Calculated properties

crystal	case	method	remark	result
clean adatom-covered Ge(111)-(2×2) surface	reaction SnCl4(g) → SnCl3* + Cl* (dissociative adsorption; SnCl3 goes to the Ge rest atom and Cl to the Ge adatom) at an adatom and the nearest rest atom (bare Ge and bare Ge), A = 1.66 nm² per surface cell	r2SCAN+rVV10	-	d(Sn–Ge) at the TS (bond formed) 2.69 Å; d(Cl–Ge) at the TS (bond formed) 3.48 Å; transition-state interatomic distance of the Sn–Cl bond broken in the reaction 2.47 Å; lower bound on the imaginary frequency of the transition state 30 1/cm
(101) ZnF$_2$	reaction Zn(CH3)* + F* + CH4(g) → Zn(CH3)2* + HF(g) at a top Zn atom (originally bonded to 5 F), surface area of 1.32 nm² per cell	HSE06-D3(BJ)//r2SCAN+rVV10	not checked against measurements; a state may be metastable	reaction energy of the ligand's uptake 2.06 eV